Simulation summary

Sr2Al7Ge (space group P4mm) by DFT-r2SCAN → aluminum 3p occupation number per atom 2.3, barycentre of the filled part of the Al 3p band referenced to the Fermi energy -3.47 eV, germanium 4s occupation number per atom 1.4, barycentre of the filled part of the Ge 4s band referenced to the Fermi energy -9.27 eV, germanium 4p occupation number per atom 3.2, barycentre of the filled part of the Ge 4p band referenced to the Fermi energy -3.64 eV
Sr2PtAu3Al4 (space group P-4m2, tetragonal) by DFT-r2SCAN → platinum 5d occupation number per atom 9.2, barycentre of the filled part of the Pt 5d band referenced to the Fermi energy -3.51 eV, gold 5d occupation number per atom 9.6, barycentre of the filled part of the Au 5d band referenced to the Fermi energy -5.44 eV, aluminum 3p occupation number per atom 2.4, barycentre of the filled part of the Al 3p band referenced to the Fermi energy -3.08 eV
FeHC5O4 (space group C2/m) by DFT-r2SCAN → oxygen 2p occupation number per atom 4.7, barycentre of the filled part of the O 2p band referenced to the Fermi energy -6.05 eV
C3H15Mo3N3S4 (space group P-1, triclinic) by r2SCAN+rVV10 → nitrogen 2p occupation number per atom 3.8, mean energy of the filled nitrogen 2p states measured from the valence band edge -6.16 eV, hydrogen 1s occupation number per atom 0.5, mean energy of the filled hydrogen 1s states measured from the valence band edge -5.95 eV, molybdenum 4d occupation number per atom 4.7, mean energy of the filled molybdenum 4d states measured from the valence band edge -1.79 eV
ordered AgIn0.5Ga0.5 (space group R3m, rhombohedral) by DFT-r2SCAN → silver 4d occupation number per atom 9.8, barycentre of the filled part of the Ag 4d band referenced to the Fermi energy -5.23 eV, indium 5s occupation number per atom 1.2, barycentre of the filled part of the In 5s band referenced to the Fermi energy -5.61 eV, indium 5p occupation number per atom 2.2, barycentre of the filled part of the In 5p band referenced to the Fermi energy -3.95 eV
YCu5Ga2 (space group Immm, orthorhombic) by DFT-r2SCAN → gallium 4p occupation number per atom 2.7, barycentre of the filled part of the Ga 4p band referenced to the Fermi energy -3.07 eV
Y2TaNbGe2 (space group P-4m2) by DFT-r2SCAN → germanium 4s occupation number per atom 1.3, barycentre of the filled part of the Ge 4s band referenced to the Fermi energy -8.86 eV, germanium 4p occupation number per atom 3.1, barycentre of the filled part of the Ge 4p band referenced to the Fermi energy -2.64 eV
Sc5RhIn4 (space group P4/mmm, tetragonal) by DFT-r2SCAN → scandium 3d occupation number per atom 1.8, barycentre of the filled part of the Sc 3d band referenced to the Fermi energy -1.79 eV, rhodium 4d occupation number per atom 8.4, barycentre of the filled part of the Rh 4d band referenced to the Fermi energy -3.15 eV, indium 5s occupation number per atom 1.1, barycentre of the filled part of the In 5s band referenced to the Fermi energy -5.91 eV
Tl2BiPuS4 (space group P2/m, monoclinic) by r2SCAN+rVV10 → thallium 6s occupation number per atom 1.9, mean energy of the filled thallium 6s states measured from the valence band edge -4.80 eV, thallium 6p occupation number per atom 0.9, bismuth 6s occupation number per atom 2.0, mean energy of the filled bismuth 6s states measured from the valence band edge -10.42 eV, bismuth 6p occupation number per atom 2.1
La2PdCu2 (space group C2/m, monoclinic) by DFT-r2SCAN → lanthanum 5d occupation number per atom 2.2, barycentre of the filled part of the La 5d band referenced to the Fermi energy -2.09 eV, lanthanum 4f occupation number per atom 0.2, barycentre of the filled part of the La 4f band referenced to the Fermi energy -2.06 eV, palladium 4d occupation number per atom 9.3, barycentre of the filled part of the Pd 4d band referenced to the Fermi energy -3.46 eV
Y4MgAu (space group F-43m, cubic) by DFT-r2SCAN → yttrium 4d occupation number per atom 2.1, barycentre of the filled part of the Y 4d band referenced to the Fermi energy -1.13 eV, gold 5d occupation number per atom 9.5, barycentre of the filled part of the Au 5d band referenced to the Fermi energy -5.30 eV
Cr2FeRhN (space group Pmm2) by DFT-r2SCAN → nitrogen 2p occupation number per atom 4.3, barycentre of the filled part of the N 2p band referenced to the Fermi energy -6.22 eV
Tl2Sc2HfTe6 (space group C2/m) by r2SCAN+rVV10 → tellurium 5s occupation number per atom 1.7, mean energy of the filled tellurium 5s states measured from the valence band edge -11.12 eV, tellurium 5p occupation number per atom 4.5, mean energy of the filled tellurium 5p states measured from the valence band edge -2.62 eV
NaAl11O17 (space group R3m) by DFT-r2SCAN → aluminum 3p occupation number per atom 0.7, mean energy of the filled aluminum 3p states measured from the valence band edge -3.87 eV, oxygen 2p occupation number per atom 5.2, mean energy of the filled oxygen 2p states measured from the valence band edge -2.76 eV
RbSr2US5 (space group Immm) by r2SCAN+rVV10 → rubidium 4p occupation number per atom 6.0, mean energy of the filled rubidium 4p states measured from the valence band edge -10.56 eV, uranium 6d occupation number per atom 2.8, uranium 5f occupation number per atom 2.9, mean energy of the filled uranium 5f states measured from the valence band edge -0.99 eV, sulfur 3p occupation number per atom 4.9
La4SbP2Se (space group P2/m, monoclinic) by r2SCAN+rVV10 → lanthanum 5d occupation number per atom 2.0, lanthanum 4f occupation number per atom 0.2, barycentre of the filled part of the La 4f band referenced to the Fermi energy -2.11 eV, antimony 5s occupation number per atom 1.5, barycentre of the filled part of the Sb 5s band referenced to the Fermi energy -8.91 eV, antimony 5p occupation number per atom 3.7
NdCl3·6H2O (space group P2/c) by r2SCAN+rVV10 → chlorine 3p occupation number per atom 5.6, mean energy of the filled chlorine 3p states measured from the valence band edge -0.48 eV
Li2SO4 (space group Cmcm) by DFT-r2SCAN → sulfur 3p occupation number per atom 1.2, mean energy of the filled sulfur 3p states measured from the valence band edge -6.31 eV, oxygen 2p occupation number per atom 5.0, mean energy of the filled oxygen 2p states measured from the valence band edge -2.94 eV
ScTiRuIr (space group F-43m, cubic) by DFT-r2SCAN → iridium 5d occupation number per atom 8.0, barycentre of the filled part of the Ir 5d band referenced to the Fermi energy -3.70 eV
PdSnS4 (space group C2/m) by r2SCAN+rVV10 → palladium 4d occupation number per atom 8.5, mean energy of the filled palladium 4d states measured from the valence band edge -4.14 eV, tin 5s occupation number per atom 1.2, mean energy of the filled tin 5s states measured from the valence band edge -8.02 eV, tin 5p occupation number per atom 2.0, sulfur 3p occupation number per atom 4.4
Ba6PtAgAu (space group P-31c, trigonal) by DFT-r2SCAN → gold 5d occupation number per atom 9.8, barycentre of the filled part of the Au 5d band referenced to the Fermi energy -4.89 eV
Cs2PtSe2 (space group Immm) by r2SCAN+rVV10 → cesium 5p occupation number per atom 6.0, mean energy of the filled cesium 5p states measured from the valence band edge -9.23 eV, platinum 5d occupation number per atom 8.8, mean energy of the filled platinum 5d states measured from the valence band edge -2.64 eV, selenium 4p occupation number per atom 4.8, mean energy of the filled selenium 4p states measured from the valence band edge -2.75 eV
Sr2PtAu3In4 (space group P-4m2, tetragonal) by DFT-r2SCAN → indium 5p occupation number per atom 2.4, barycentre of the filled part of the In 5p band referenced to the Fermi energy -2.87 eV
AgPS2 (space group R-3, rhombohedral) by DFT-r2SCAN → silver 4d occupation number per atom 9.9, mean energy of the filled silver 4d states measured from the valence band edge -3.10 eV, phosphorus 3p occupation number per atom 2.9, sulfur 3p occupation number per atom 4.5, mean energy of the filled sulfur 3p states measured from the valence band edge -3.44 eV